{"formula": "Q³ α-cristobalite SiO2(101) surface (4.9 SiOH nm⁻²)", "case": "loss peak (mostly the antisymmetric Si-O stretch of O bonded to two Si) in the infrared difference spectrum (after less before, reacting groups only, field normal to the surface, 20 cm-1 line width) of the step O-SiH3* + H2O → O-SiH2(OH)* + H2 (earlier: SiH3(NiPr2) binds at O-H and loses NiPr2 as HNiPr2), 1.6 nm² cell", "xc": "r2SCAN+rVV10", "remark": "such values missed their lab check in r2SCAN+rVV10; the product may have lower forms", "harmonic wavenumber [cm-1]": 1158}